Relaxed structures from a DFT study of the reaction O-Cu(acac)* + HCOOH → O-Cu(O2CH)* + Hacac (co-reactant's ligand exchange; following O-H* + Cu(acac)2 → O-Cu(acac)* + Hacac; the grafted Cu is bonded to one O of the surface) on α-cristobalite SiO2(101) with 4.9 single silanols per nm²

They can include metastable forms and reference structures, such as a clean host or a free molecule. Learned potentials proposed many of the starting structures, and made any amorphous part.

A slab (C5CuH22O66Si32, net moment 1 μB), relaxed in r2SCAN+rVV10 with the first 40 atoms held:
126
Lattice="12.8567 0 0 -2.0524 12.6918 0 0 0 27.5" pbc="T T F"
H 7.08 2.814 6
H 3.353 5.987 6
H -0.375 9.16 6
H 8.755 12.333 6
H 1.73 0.184 6.474
H 10.859 3.357 6.474
H 7.132 6.53 6.474
H 3.405 9.703 6.474
O 5.86 1.102 7.332
O 2.133 4.275 7.332
O 11.262 7.448 7.332
O 7.535 10.621 7.332
Si 6.589 2.542 7.355
Si 2.862 5.715 7.355
Si -0.866 8.888 7.355
Si 8.264 12.061 7.355
Si 2.254 0.294 7.843
O 9.266 0.518 7.774
Si 11.383 3.467 7.843
O 5.539 3.691 7.774
Si 7.656 6.64 7.843
O 1.812 6.864 7.774
Si 3.929 9.813 7.843
O 10.942 10.037 7.774
O 0 2.816 7.898
O 9.129 5.989 7.898
O 5.402 9.162 7.898
O 1.675 12.335 7.898
Si 5.232 0.017 8.345
O 2.383 1.84 8.29
Si 1.505 3.19 8.345
O 11.512 5.013 8.29
Si 10.634 6.363 8.345
O 7.785 8.186 8.29
Si 6.907 9.536 8.345
O 4.058 11.358 8.29
O 7.806 2.577 8.414
O 4.078 5.75 8.414
O 0.351 8.923 8.414
O 9.48 12.096 8.414
Si 9.107 1.719 8.854
O 10.407 2.677 8.864
Si 5.379 4.895 8.852
O 6.681 5.85 8.863
Si 1.65 8.065 8.855
O 2.954 9.019 8.862
Si 10.777 11.237 8.853
O -0.776 12.192 8.864
O 5.212 0.632 9.841
O 1.52 3.846 9.815
O 10.651 7.007 9.823
O 6.958 10.184 9.816
O 10.556 10.661 10.343
O 8.932 1.149 10.358
O 5.21 4.336 10.361
O 1.463 7.487 10.352
O 0.07 2.187 11.241
O 5.426 8.569 11.209
Si 6.249 9.963 11.237
Si 4.566 0.445 11.313
Si 0.838 3.613 11.251
O 9.171 5.376 11.254
Si 9.97 6.786 11.262
O 1.699 11.748 11.377
O 5.257 11.202 11.522
O 3.607 1.704 11.646
O -0.192 4.817 11.57
O 8.957 8.001 11.584
Si 9.403 1.377 11.892
Si 5.661 4.591 11.896
Si 1.916 7.728 11.891
Si 11.055 10.867 11.872
O -0.35 10.217 12.079
O 10.873 0.784 12.17
O 7.119 3.969 12.205
O 5.79 6.165 12.239
O 3.392 7.12 12.155
O -1.671 12.437 12.232
O 9.493 2.948 12.252
O 2.03 9.288 12.256
O 5.771 0.466 12.402
Si 12.434 1.133 12.38
O 1.995 3.665 12.376
Si 8.677 4.33 12.394
O 11.123 6.799 12.398
Si 4.933 7.528 12.357
O 7.383 9.966 12.392
Si 1.168 10.653 12.472
Si -0.406 5.932 12.728
Si 8.718 9.117 12.736
Si 5.037 12.28 12.707
O 8.348 0.596 12.843
Si 3.327 2.838 12.773
O 0.865 6.923 12.829
O 9.98 10.118 12.833
O 4.592 3.852 12.855
O -0.158 1.802 13.843
O 5.185 8.239 13.81
O 8.94 4.99 13.865
O 1.285 11.197 13.958
O -0.759 5.19 14.139
H 6.099 8.195 14.126
O 8.362 8.38 14.149
H 5.009 10.526 14.104
O 4.779 11.465 14.103
H 0.757 1.763 14.159
O 2.967 2.204 14.216
H 9.865 4.984 14.151
H -0.354 4.329 14.297
H 8.756 7.516 14.306
H 3.656 1.661 14.653
H 6.547 2.761 14.778
Cu 2.527 11.572 15.199
O 4.91 0.74 15.366
C 6.189 2.658 15.807
H 5.278 3.254 15.881
C 5.879 1.217 16.06
H 6.944 3.043 16.488
O 3.49 11.072 16.691
C 6.622 0.477 16.976
C 4.353 11.815 17.263
H 7.408 0.986 17.513
H 5.795 10.37 17.824
C 5.18 11.131 18.309
H 5.823 11.824 18.844
H 4.523 10.614 19.009

A slab (CCuH16O66Si32, net moment 1 μB), relaxed in r2SCAN+rVV10 with the first 40 atoms held:
116
Lattice="12.8567 0 0 -2.0524 12.6918 0 0 0 27.5" pbc="T T F"
H 7.08 2.814 6
H 3.353 5.987 6
H -0.375 9.16 6
H 8.755 12.333 6
H 1.73 0.184 6.474
H 10.859 3.357 6.474
H 7.132 6.53 6.474
H 3.405 9.703 6.474
O 5.86 1.102 7.332
O 2.133 4.275 7.332
O 11.262 7.448 7.332
O 7.535 10.621 7.332
Si 6.589 2.542 7.355
Si 2.862 5.715 7.355
Si -0.866 8.888 7.355
Si 8.264 12.061 7.355
Si 2.254 0.294 7.843
O 9.266 0.518 7.774
Si 11.383 3.467 7.843
O 5.539 3.691 7.774
Si 7.656 6.64 7.843
O 1.812 6.864 7.774
Si 3.929 9.813 7.843
O 10.942 10.037 7.774
O 0 2.816 7.898
O 9.129 5.989 7.898
O 5.402 9.162 7.898
O 1.675 12.335 7.898
Si 5.232 0.017 8.345
O 2.383 1.84 8.29
Si 1.505 3.19 8.345
O 11.512 5.013 8.29
Si 10.634 6.363 8.345
O 7.785 8.186 8.29
Si 6.907 9.536 8.345
O 4.058 11.358 8.29
O 7.806 2.577 8.414
O 4.078 5.75 8.414
O 0.351 8.923 8.414
O 9.48 12.096 8.414
Si 9.107 1.721 8.849
O 10.408 2.676 8.864
Si 5.378 4.892 8.85
O 6.679 5.85 8.863
Si 1.649 8.061 8.852
O 2.951 9.02 8.863
Si 10.781 11.237 8.856
O -0.775 12.195 8.863
O 5.226 0.668 9.822
O 1.538 3.832 9.823
O 10.669 7.017 9.816
O 6.888 10.18 9.831
O 5.208 4.3 10.344
O 1.452 7.444 10.329
O 8.929 1.15 10.352
O 10.596 10.665 10.355
O 0.11 2.159 11.244
O 9.206 5.367 11.224
Si 4.564 0.436 11.27
Si 0.876 3.586 11.268
Si 10.001 6.778 11.259
O 5.47 8.542 11.306
Si 6.269 9.944 11.302
O 1.756 11.705 11.296
O 3.569 1.648 11.649
O -0.155 4.783 11.6
O 8.99 7.987 11.595
O 5.261 11.155 11.698
Si 9.448 1.39 11.868
Si 5.705 4.538 11.867
Si 1.951 7.666 11.856
Si -1.756 10.856 11.886
O 10.902 0.75 12.115
O 7.172 3.913 12.124
O 3.417 7.029 12.079
O -0.292 10.227 12.107
O 9.573 2.955 12.227
O 5.83 6.105 12.211
O 2.087 9.236 12.173
O -1.632 12.424 12.263
O 5.77 0.486 12.362
Si 12.452 1.111 12.374
O 2.03 3.616 12.401
Si 8.714 4.317 12.36
O 11.161 6.781 12.385
Si 4.943 7.447 12.388
O 7.46 9.975 12.392
Si 1.256 10.604 12.401
Si -0.377 5.915 12.741
Si 5.061 12.357 12.747
O 8.385 0.641 12.84
Si 3.371 2.798 12.782
O 4.658 3.775 12.837
O 0.901 6.9 12.825
Si 8.771 9.1 12.755
O 10.046 10.089 12.844
O -0.198 1.79 13.842
O 8.936 4.988 13.828
O 5.067 8.031 13.891
O 1.527 11.148 13.882
H 0.676 1.685 14.239
O 3.073 2.149 14.238
H 9.843 4.958 14.164
O -0.738 5.199 14.161
H 5.951 8.214 14.23
O 8.43 8.374 14.169
H -0.332 4.344 14.342
H 8.754 7.477 14.301
O 4.715 11.787 14.262
Cu 2.795 12.138 14.634
H 3.795 1.973 14.86
H 5.109 12.331 15.056
O 5.125 0.93 15.737
O 7.311 0.621 16.158
C 6.25 1.232 16.291
H 6.207 2.123 16.934

A slab (CCuH16O66Si32, net moment 1 μB), relaxed in r2SCAN+rVV10 with the first 40 atoms held:
116
Lattice="12.8567 0 0 -2.0524 12.6918 0 0 0 27.5" pbc="T T F"
H 7.08 2.814 6
H 3.353 5.987 6
H -0.375 9.16 6
H 8.755 12.333 6
H 1.73 0.184 6.474
H 10.859 3.357 6.474
H 7.132 6.53 6.474
H 3.405 9.703 6.474
O 5.86 1.102 7.332
O 2.133 4.275 7.332
O 11.262 7.448 7.332
O 7.535 10.621 7.332
Si 6.589 2.542 7.355
Si 2.862 5.715 7.355
Si -0.866 8.888 7.355
Si 8.264 12.061 7.355
Si 2.254 0.294 7.843
O 9.266 0.518 7.774
Si 11.383 3.467 7.843
O 5.539 3.691 7.774
Si 7.656 6.64 7.843
O 1.812 6.864 7.774
Si 3.929 9.813 7.843
O 10.942 10.037 7.774
O 0 2.816 7.898
O 9.129 5.989 7.898
O 5.402 9.162 7.898
O 1.675 12.335 7.898
Si 5.232 0.017 8.345
O 2.383 1.84 8.29
Si 1.505 3.19 8.345
O 11.512 5.013 8.29
Si 10.634 6.363 8.345
O 7.785 8.186 8.29
Si 6.907 9.536 8.345
O 4.058 11.358 8.29
O 7.806 2.577 8.414
O 4.078 5.75 8.414
O 0.351 8.923 8.414
O 9.48 12.096 8.414
Si 9.106 1.721 8.849
O 10.407 2.676 8.865
Si 5.377 4.891 8.854
O 6.678 5.849 8.864
Si 1.649 8.065 8.854
O 2.955 9.017 8.864
Si 10.782 11.238 8.856
O -0.777 12.198 8.862
O 5.265 0.673 9.811
O 1.528 3.831 9.826
O 10.649 7.008 9.822
O 6.894 10.172 9.834
O 1.444 7.49 10.349
O 8.924 1.146 10.351
O 5.191 4.307 10.35
O 10.606 10.666 10.357
Si 4.548 0.42 11.228
O 0.049 2.192 11.242
O 9.15 5.383 11.237
O 1.722 11.698 11.188
Si 0.851 3.601 11.268
Si 9.964 6.784 11.26
O 5.461 8.533 11.307
Si 6.248 9.946 11.292
O 3.537 1.639 11.536
O -0.156 4.819 11.595
O 8.967 8.01 11.587
O 5.234 11.16 11.654
Si 9.407 1.393 11.876
Si 5.645 4.516 11.892
Si 1.912 7.718 11.885
Si 11.091 10.886 11.892
O 3.375 7.076 12.121
O 10.861 0.769 12.159
O 9.516 2.961 12.229
O 7.122 3.92 12.158
O 2.061 9.282 12.237
O -0.299 10.289 12.157
O -1.668 12.459 12.25
O 5.753 6.084 12.258
O 5.719 0.475 12.353
Si 12.414 1.143 12.381
O 2.001 3.598 12.408
Si 8.665 4.327 12.374
O 11.117 6.783 12.394
Si 4.913 7.455 12.397
O 7.423 9.991 12.403
Si 1.258 10.689 12.398
Si 3.324 2.718 12.728
Si -0.405 5.937 12.744
Si 8.749 9.123 12.747
Si 5.001 12.358 12.709
O 8.338 0.626 12.832
O 4.592 3.72 12.83
O 0.851 6.946 12.834
O 10.021 10.115 12.836
O -0.207 1.816 13.847
O 8.908 4.992 13.842
O 1.64 11.389 13.783
O 5.071 8.081 13.89
O 3.012 1.921 14.114
H 3.324 1.006 14.17
H 0.698 1.76 14.184
H 9.821 4.966 14.16
O -0.759 5.203 14.156
H 5.971 8.178 14.226
O 8.4 8.402 14.163
O 4.66 11.732 14.212
H -0.358 4.344 14.324
H 8.783 7.535 14.333
H 5.382 11.354 14.728
Cu 2.995 10.649 14.796
O 2.254 8.939 15.545
C 3.305 8.884 16.234
O 4.134 9.844 16.166
H 3.507 8.026 16.883

A slab (CCuH16O66Si32, net moment 1 μB), relaxed in r2SCAN+rVV10 with the first 40 atoms held:
116
Lattice="12.8567 0 0 -2.0524 12.6918 0 0 0 27.5" pbc="T T F"
H 7.08 2.814 6
H 3.353 5.987 6
H -0.375 9.16 6
H 8.755 12.333 6
H 1.73 0.184 6.474
H 10.859 3.357 6.474
H 7.132 6.53 6.474
H 3.405 9.703 6.474
O 5.86 1.102 7.332
O 2.133 4.275 7.332
O 11.262 7.448 7.332
O 7.535 10.621 7.332
Si 6.589 2.542 7.355
Si 2.862 5.715 7.355
Si -0.866 8.888 7.355
Si 8.264 12.061 7.355
Si 2.254 0.294 7.843
O 9.266 0.518 7.774
Si 11.383 3.467 7.843
O 5.539 3.691 7.774
Si 7.656 6.64 7.843
O 1.812 6.864 7.774
Si 3.929 9.813 7.843
O 10.942 10.037 7.774
O 0 2.816 7.898
O 9.129 5.989 7.898
O 5.402 9.162 7.898
O 1.675 12.335 7.898
Si 5.232 0.017 8.345
O 2.383 1.84 8.29
Si 1.505 3.19 8.345
O 11.512 5.013 8.29
Si 10.634 6.363 8.345
O 7.785 8.186 8.29
Si 6.907 9.536 8.345
O 4.058 11.358 8.29
O 7.806 2.577 8.414
O 4.078 5.75 8.414
O 0.351 8.923 8.414
O 9.48 12.096 8.414
Si 9.107 1.721 8.85
Si 1.642 8.064 8.846
O 10.408 2.675 8.865
Si 5.376 4.893 8.857
O 6.679 5.848 8.864
O 2.955 9.01 8.868
Si 10.786 11.238 8.856
O -0.776 12.2 8.861
O 5.268 0.661 9.818
O 1.549 3.838 9.82
O 10.653 7.008 9.822
O 6.903 10.14 9.849
O 1.363 7.474 10.319
O 8.928 1.151 10.354
O 5.186 4.334 10.363
O 10.639 10.669 10.36
Si 4.594 0.371 11.249
O 0.105 2.149 11.203
O 9.196 5.354 11.239
O 1.814 11.625 11.216
Si 0.881 3.569 11.257
Si 9.998 6.764 11.271
Si 6.309 9.896 11.33
O 5.524 8.483 11.361
O 3.556 1.559 11.588
O -0.151 4.756 11.602
O 8.997 7.976 11.628
O 5.285 11.105 11.697
Si 1.906 7.636 11.83
Si 9.439 1.382 11.873
Si 5.654 4.505 11.906
O 3.371 6.959 11.916
Si -1.712 10.878 11.891
O 10.902 0.76 12.119
O 7.138 3.912 12.123
O -0.243 10.272 12.149
O 2.095 9.183 12.238
O 9.533 2.944 12.255
O -1.614 12.449 12.263
O 5.779 0.439 12.359
Si 12.454 1.126 12.357
O 2.036 3.565 12.392
Si 8.678 4.312 12.372
O 5.734 6.057 12.357
O 11.169 6.753 12.383
Si 4.852 7.411 12.373
O 7.491 9.943 12.429
Si 1.325 10.607 12.406
Si 3.345 2.68 12.74
Si 5.06 12.324 12.724
O 8.395 0.593 12.837
O 4.624 3.664 12.832
Si -0.383 5.876 12.751
O 0.9 6.859 12.833
Si 8.833 9.098 12.794
O 10.081 10.12 12.837
O -0.19 1.837 13.811
O 8.862 4.989 13.841
O 4.822 8.107 13.844
O 1.717 11.264 13.811
O 3.008 1.93 14.149
H 3.337 1.027 14.244
H 0.709 1.781 14.165
H 9.769 5.046 14.173
O -0.733 5.146 14.163
O 4.73 11.732 14.245
H -0.427 4.238 14.274
H 8.426 7.495 14.296
O 8.703 8.415 14.252
H 4.044 7.925 14.384
H 5.467 11.392 14.768
Cu 3.085 10.679 14.878
O 2.626 8.82 15.664
C 3.498 9.094 16.533
O 4.122 10.193 16.453
H 3.723 8.394 17.346

A slab (CCuH16O66Si32, net moment 1 μB), relaxed in r2SCAN+rVV10 with the first 40 atoms held:
116
Lattice="12.8567 0 0 -2.0524 12.6918 0 0 0 27.5" pbc="T T F"
H 7.08 2.814 6
H 3.353 5.987 6
H -0.375 9.16 6
H 8.755 12.333 6
H 1.73 0.184 6.474
H 10.859 3.357 6.474
H 7.132 6.53 6.474
H 3.405 9.703 6.474
O 5.86 1.102 7.332
O 2.133 4.275 7.332
O 11.262 7.448 7.332
O 7.535 10.621 7.332
Si 6.589 2.542 7.355
Si 2.862 5.715 7.355
Si -0.866 8.888 7.355
Si 8.264 12.061 7.355
Si 2.254 0.294 7.843
O 9.266 0.518 7.774
Si 11.383 3.467 7.843
O 5.539 3.691 7.774
Si 7.656 6.64 7.843
O 1.812 6.864 7.774
Si 3.929 9.813 7.843
O 10.942 10.037 7.774
O 0 2.816 7.898
O 9.129 5.989 7.898
O 5.402 9.162 7.898
O 1.675 12.335 7.898
Si 5.232 0.017 8.345
O 2.383 1.84 8.29
Si 1.505 3.19 8.345
O 11.512 5.013 8.29
Si 10.634 6.363 8.345
O 7.785 8.186 8.29
Si 6.907 9.536 8.345
O 4.058 11.358 8.29
O 7.806 2.577 8.414
O 4.078 5.75 8.414
O 0.351 8.923 8.414
O 9.48 12.096 8.414
Si 9.106 1.72 8.852
O 10.408 2.676 8.863
Si 5.377 4.891 8.853
O 6.678 5.848 8.864
Si 1.65 8.065 8.854
O 2.954 9.019 8.864
Si 10.78 11.238 8.855
O -0.775 12.194 8.863
O 5.258 0.663 9.818
O 1.529 3.835 9.823
O 10.657 7.009 9.821
O 6.901 10.17 9.831
O 5.187 4.305 10.347
O 8.923 1.153 10.354
O 1.453 7.497 10.355
O 10.589 10.673 10.357
O 0.062 2.181 11.235
O 9.154 5.379 11.226
O 1.731 11.7 11.232
Si 4.571 0.423 11.251
Si 0.85 3.596 11.261
Si 9.965 6.781 11.254
O 5.437 8.554 11.299
Si 6.237 9.964 11.286
O 3.55 1.637 11.558
O -0.165 4.809 11.586
O 8.966 8.007 11.574
O 5.243 11.193 11.622
Si 9.391 1.393 11.887
Si 5.644 4.528 11.886
Si 1.909 7.712 11.895
Si 11.057 10.886 11.895
O -0.329 10.278 12.148
O 10.856 0.779 12.158
O 9.512 2.965 12.238
O 7.118 3.931 12.154
O 5.752 6.099 12.234
O 3.375 7.093 12.156
O 2.031 9.277 12.274
O -1.684 12.454 12.268
O 5.727 0.464 12.38
Si 12.406 1.147 12.381
O 2.003 3.609 12.398
Si 8.663 4.331 12.369
O 11.116 6.779 12.391
Si 4.921 7.473 12.398
O 7.41 9.978 12.4
Si 1.217 10.677 12.394
Si 3.326 2.735 12.73
Si -0.413 5.922 12.739
Si 8.731 9.108 12.742
O 8.331 0.634 12.842
O 4.59 3.74 12.831
O 0.847 6.931 12.837
O 10 10.107 12.842
Si 5.011 12.326 12.766
O -0.21 1.841 13.839
O 8.901 5.019 13.829
O 1.529 11.369 13.822
O 5.123 8.087 13.892
O 2.998 1.963 14.128
O -0.759 5.183 14.15
O 8.391 8.355 14.145
H 3.293 1.045 14.193
H 0.699 1.8 14.167
H 9.81 4.981 14.159
H 6.04 8.249 14.156
O 4.74 11.651 14.213
H -0.403 4.297 14.284
H 8.713 7.454 14.256
Cu 3.052 10.95 14.686
H 5.503 10.939 15.041
O 5.883 10.274 15.833
O 3.682 9.957 16.157
C 4.888 9.746 16.417
H 5.118 9.049 17.229

A slab (CCuH16O66Si32, net moment 1 μB), relaxed in r2SCAN+rVV10 with the first 40 atoms held:
116
Lattice="12.8567 0 0 -2.0524 12.6918 0 0 0 27.5" pbc="T T F"
H 7.08 2.814 6
H 3.353 5.987 6
H -0.375 9.16 6
H 8.755 12.333 6
H 1.73 0.184 6.474
H 10.859 3.357 6.474
H 7.132 6.53 6.474
H 3.405 9.703 6.474
O 5.86 1.102 7.332
O 2.133 4.275 7.332
O 11.262 7.448 7.332
O 7.535 10.621 7.332
Si 6.589 2.542 7.355
Si 2.862 5.715 7.355
Si -0.866 8.888 7.355
Si 8.264 12.061 7.355
Si 2.254 0.294 7.843
O 9.266 0.518 7.774
Si 11.383 3.467 7.843
O 5.539 3.691 7.774
Si 7.656 6.64 7.843
O 1.812 6.864 7.774
Si 3.929 9.813 7.843
O 10.942 10.037 7.774
O 0 2.816 7.898
O 9.129 5.989 7.898
O 5.402 9.162 7.898
O 1.675 12.335 7.898
Si 5.232 0.017 8.345
O 2.383 1.84 8.29
Si 1.505 3.19 8.345
O 11.512 5.013 8.29
Si 10.634 6.363 8.345
O 7.785 8.186 8.29
Si 6.907 9.536 8.345
O 4.058 11.358 8.29
O 7.806 2.577 8.414
O 4.078 5.75 8.414
O 0.351 8.923 8.414
O 9.48 12.096 8.414
Si 9.107 1.721 8.848
O 10.408 2.675 8.864
Si 5.374 4.888 8.854
O 6.678 5.843 8.865
Si 1.652 8.066 8.857
O 2.954 9.022 8.863
Si 10.778 11.239 8.851
O -0.773 12.19 8.864
O 5.285 0.654 9.825
O 1.539 3.839 9.82
O 10.633 6.994 9.832
O 6.918 10.17 9.829
O 8.929 1.137 10.346
O 5.153 4.285 10.336
O 10.559 10.676 10.347
O 1.474 7.521 10.368
Si 4.59 0.379 11.246
O 0.092 2.171 11.221
O 1.779 11.645 11.19
Si 0.879 3.587 11.265
O 9.192 5.37 11.307
Si 9.994 6.778 11.299
O 5.541 8.474 11.288
Si 6.3 9.899 11.289
O 3.559 1.567 11.58
O -0.131 4.793 11.613
O 9.003 8.004 11.65
O 5.258 11.097 11.644
Si 9.437 1.374 11.866
Si 5.655 4.46 11.867
Si 1.956 7.704 11.907
Si 11.077 10.881 11.866
O 7.132 3.836 12.04
O -0.314 10.232 12.036
O 10.897 0.748 12.12
O 3.429 7.096 12.135
O 9.536 2.934 12.238
O -1.624 12.447 12.239
O 5.765 6.017 12.254
O 2.054 9.269 12.333
Si 1.205 10.653 12.349
O 5.749 0.387 12.392
Si 12.445 1.128 12.361
O 2.045 3.577 12.387
Si 8.646 4.282 12.382
O 11.182 6.778 12.395
Si 4.991 7.425 12.405
O 7.466 9.981 12.398
Si 3.342 2.681 12.742
Si 5.065 12.293 12.699
O 8.379 0.579 12.816
O 4.631 3.652 12.83
Si -0.361 5.912 12.767
O 0.908 6.914 12.849
Si 8.79 9.129 12.805
O 10.057 10.13 12.86
O -0.199 1.815 13.824
O 5.337 8.108 13.826
O 1.416 11.426 13.764
O 8.702 4.872 13.884
O 2.998 1.909 14.135
H 3.199 0.963 14.159
H 0.702 1.788 14.174
O -0.668 5.197 14.19
H 9.544 5.177 14.238
O 4.755 11.635 14.21
H -0.425 4.271 14.292
O 8.598 8.487 14.272
H 7.733 8.098 14.443
Cu 2.93 10.972 14.603
H 5.366 10.973 14.569
H 4.869 7.827 14.651
O 3.712 9.765 15.736
O 3.743 7.554 15.89
C 3.14 8.614 15.951
H 2.066 8.64 16.209
